{"formula": "tetragonal SrTiO₃", "sg": "I4/mcm", "case": "missing Sr atom (V_Sr), charge -1, spin 1/2, about C1 symmetry, nucleus: Sr with 12 O at 2.55 to 3.03 Å, 3.03 Å from the atom with the most spin", "xc": "HSE", "remark": "this charge is never the stable one; some of the distortion may be the host's own; the isotropic part lacks core polarization", "isotropic hyperfine interaction constant A_iso for ⁸⁷Sr [MHz]": 3.24, "⁸⁷Sr anisotropic hyperfine coupling b (A∥ = a + 2b) [MHz]": -0.05}